Q: What does PBEsol give for copper indium scandium oxide (Cu3In2ScO6) (space group C2/m, No. 12)?
A: The calculated density is 5.876 g cm⁻³, the average nearest-neighbor distance is 1.901 angstrom, the cell parameter a is 14.81 angstrom, the unit-cell parameter b is 3.260 angstrom, the unit-cell edge length c is 6.873 angstrom and the conventional-cell β is 107.1 deg.

Q: What does PBE give for InAlAsBi (space group Pmm2)?
A: The calculated density is 5.678 g cm⁻³, the average nearest-neighbor distance is 2.647 angstrom, the cell parameter a is 4.396 angstrom, the unit-cell parameter b is 4.476 angstrom, the unit-cell edge length c is 6.326 angstrom and the mean bond length between the Bi site and its 4 nearest neighbours is 2.820 angstrom.